DFT results

formula	system	theory	remark	Arrhenius Ea of the reaction from the adsorbed state at 400 °C [eV]	log10 of the rate constant from the adsorbed state in s⁻¹ at 400 °C	log10(k_rev/s⁻¹) at 400 °C	lg(rf / s⁻¹) per site, reverse reaction excluded, T = 400 °C
dried a-SiO2 with strained, exposed Si sites and 1.4 free OH/nm²	reaction MoCl5 → MoCl4* + Cl* at a full inhibitor layer of (dimethylamino)trimethylsilane (bound by SiMe3(NMe2) → SiC3H9* + C2H6N*; 0.7 per nm²), 1.45 nm² surface unit cell, gas-phase pressure of 10 Pa	transition-state theory on optB88-vdW//r2SCAN+rVV10	not checked against measurements; one patch of a glass that a learned potential made; the slab has a lower form; with estimated vibrations	1.11	3.3	3.0	-1.8